r²SCAN+rVV10 run on Al(111) slab, initially bare, with Br surface coverage of 1.2 atoms per square nanometre, 0.83 nm² cell (remark: from a provisional projection) finished: average Br–Al ICOHP of added Br bonded to 1 Al = -5.35 eV, average Br–Al ICOBI of added Br atoms coordinated to 1 Al = 0.72
r²SCAN+rVV10 run on clean (101̄0) surface of AlN following HBr adsorption to a coverage of 4.3 molecules/nm², 0.93 nm² cell (remark: from a provisional projection) finished: average Br–Al ICOHP of added Br bonded to 1 Al = -6.53 eV, average Br–Al ICOBI of added Br atoms coordinated to 1 Al = 0.84